Simulation summary

| formula | space group | case | theory | remark | result |
|---|---|---|---|---|---|
| HfCo6Ge4Si2 | P312 | germanium-site zinc (site 1 of 3), sublattice concentration 1/12 | LDA | doubtful: the cells may differ in a second way, such as a distortion that only some of them made, so their differences needn't come from the stated change | density of states within about 0.4 eV of the Fermi level 0.618 states/eV per atom |
| AuCu2AlS4 | I-42m | - | AM05 | - | density of states within about 0.4 eV of the Fermi level 0.592 states/eV per atom |
| rock-salt CeO | - | neutral hydrogen interstitial defect, supercell of 32 atoms | r2SCAN+D3(BJ)+SOC | - | density of states within about 0.4 eV of the Fermi level 1.927 states/eV per atom |
| TaMo3S7Te | P3m1 | neutral Mo vacancy (site 1 of 3), 36-atom cell | HSE12s | - | density of states within about 0.4 eV of the Fermi level 0.268 states/eV per atom |
| IrGa2 | P-62m | Sn substituting for Ga (12-fold site), 1 in 18 | r2SCAN | - | density of states within about 0.4 eV of the Fermi level 0.277 states/eV per atom |
| MnFe3Co3Pt | P4mm | Cu substituting for Mn, 1 in 4 | PBEsol | not the ground state | density of states within about 0.4 eV of the Fermi level 1.253 states/eV per atom; spin polarisation near the Fermi level -10.90 %; net spin moment of the cell 58.41 μB; largest spin moment on one atom 2.913 μB |
| Mg3La3Au2In | P31m | - | HSE06 | - | density of states within about 0.4 eV of the Fermi level 0.630 states/eV per atom |
| CaTiNbIr2 | I-4m2 | calcium-site hafnium, sublattice concentration 1/5 | r2SCAN | - | density of states within about 0.4 eV of the Fermi level 0.615 states/eV per atom |
| Zr2Ni12Si7 | P-3 | - | r2SCAN-L | - | density of states within about 0.4 eV of the Fermi level 0.535 states/eV per atom |
| Hf3B2Bi | P6_3/mmc | neutral nitrogen interstitial defect, supercell of 36 atoms | LDA | - | density of states within about 0.4 eV of the Fermi level 0.398 states/eV per atom |
| HfTiAsP | P-3m1 | Sb substituting for As, 1 in 8 | HSE06 | - | density of states within about 0.4 eV of the Fermi level 0.247 states/eV per atom |
| W3Mo2Ge2Si8 | C2/m | - | MS-PBEl | - | density of states within about 0.4 eV of the Fermi level 0.130 states/eV per atom |
| SnPt4S7Se3 | P3m1 | Al substituting for Pt (site 3 of 4), 1 in 12 | rev-vdW-DF2 | - | density of states within about 0.4 eV of the Fermi level 0.169 states/eV per atom |
| Ti2FeRh2CuAl2 | P-4m2 | neutral titanium antisite on the rhodium site (site 1 of 2), supercell of 32 atoms | HSE06 | - | density of states within about 0.4 eV of the Fermi level 0.274 states/eV per atom; spin polarisation near the Fermi level -5.55 %; net spin moment of the cell 3.975 μB; largest spin moment on one atom 1.549 μB |
| Mg2BiN | R-3m | neutral Mg-on-Bi antisite, 28-atom cell | SOGGA11 | - | density of states within about 0.4 eV of the Fermi level 0.152 states/eV per atom |
| ZnCr2Te4 | Fd-3m | - | HSE06 | - | density of states within about 0.4 eV of the Fermi level 0.063 states/eV per atom; spin polarisation near the Fermi level 87.19 %; largest spin moment on one atom 3.377 μB |
| Ba2VSeS3 | P2_1 | - | r2SCAN | - | density of states within about 0.4 eV of the Fermi level 0.261 states/eV per atom; spin polarisation near the Fermi level 99.29 %; largest spin moment on one atom 0.999 μB; energy of mixing from Ba2VS4 and Ba2VSe4 in the P21/m structure 10.33 meV/atom |
| Zr2TiMo3N6 | P312 | - | LDA | - | density of states within about 0.4 eV of the Fermi level 0.357 states/eV per atom |
| ScCoAl5 | P4/mmm | cobalt-site gold, sublattice concentration 1/4 | LDA | - | density of states within about 0.4 eV of the Fermi level 0.327 states/eV per atom |
| Ca6O5F | C2/m | - | r2SCAN | - | density of states within about 0.4 eV of the Fermi level 0.192 states/eV per atom |
| Sc2Co12P7 | P-6 | - | v2-sregTM | doubtful: the average over energy may be far from the value at the Fermi level itself, and can even change the other way | density of states within about 0.4 eV of the Fermi level 0.523 states/eV per atom; spin polarisation near the Fermi level 8.90 % |
| RbAgF3 | I4/mcm | fluorine-site oxygen (site 2 of 2), dopant: O, 4.17% | LDA | - | density of states within about 0.4 eV of the Fermi level 0.344 states/eV per atom |
| BaZnIn4 | Cmcm | - | LDA | doubtful | density of states within about 0.4 eV of the Fermi level 0.372 states/eV per atom |
| InAlTe3 | R3m | aluminum-site cobalt, sublattice concentration 1/7 | LDA | doubtful: the result may have an error that comes from the set-up or the analysis | density of states within about 0.4 eV of the Fermi level 0.162 states/eV per atom |
| Pd2CuAl4 | P4/mmm | aluminum-site gallium, sublattice concentration 1/16 | HSE06 | - | density of states within about 0.4 eV of the Fermi level 0.256 states/eV per atom |
| PuAl3 | R-3m | aluminum-site indium (site 1 of 2), dopant: In, 3.7% | PBEsol | not the ground state | density of states within about 0.4 eV of the Fermi level 1.679 states/eV per atom; spin polarisation near the Fermi level 72.71 %; net spin moment of the cell 48.92 μB; largest spin moment on one atom 4.835 μB |
| MgLaRu | P31m | - | HSE06 | - | density of states within about 0.4 eV of the Fermi level 0.444 states/eV per atom |
| PtPdNi2Si2 | P4mm | nickel-site cobalt, sublattice concentration 1/8 | r2SCAN | - | density of states within about 0.4 eV of the Fermi level 0.189 states/eV per atom |
| Si6C | R3m | - | r2SCAN | - | density of states within about 0.4 eV of the Fermi level 0.066 states/eV per atom |
| BaIr4Si4 | I4/m | silicon-site antimony, sublattice concentration 1/12 | rev-vdW-DF2 | - | density of states within about 0.4 eV of the Fermi level 0.302 states/eV per atom |
| TiNi2 | P6_3/mmc | - | LDA | - | density of states within about 0.4 eV of the Fermi level 1.386 states/eV per atom |
| NbV3O8 | Cm | - | HSE06 | - | density of states within about 0.4 eV of the Fermi level 0.000 states/eV per atom; largest spin moment on one atom 1.566 μB |